First-principles data

| Formula | Symmetry | Method | Remark | Result |
|---|---|---|---|---|
| In2AlSb3 | C222 | r2SCAN+D4 | doubtful: it includes the strain energy of another functional's geometry | formation energy -0.22 eV per atom |
| L11 NiCu | - | EAM (force field) | - | mean atomic volume 11.3 Å3/atom |